- interface between N-terminated rocksalt TaN(111) and fcc Cu(111), from bottom to top, interface supercell of 9:13 surface cells, strain no more than 1.2%, close-packed rows 14° off those of the crystal before: RPBE (remark: the same calculation in r2SCAN missed its lab check; an idealized interface; a layer is distorted or partly rebuilt; counted to the lower form of the bare face) work of adhesion (W_adh) between the lower TaN slab and the upper copper slab 0.79 J/m2
- Al-terminated θ-CuAl2(110) / 3 atomic planes of N-terminated rock-salt TiN(111) / Al-terminated θ-CuAl2(110) junction, layers given from bottom to top, coincidence supercell of 7:19:7 surface cells, strain ≤ 1.8%, close-packed directions rotated by 10° then 10° from one crystal to the next: RPBE (remark: the same calculation in r2SCAN missed its lab check; an idealized interface; a layer is distorted or partly rebuilt; a lower structure may exist) W_ad (TiN/upper CuAl₂) 1.14 J/m2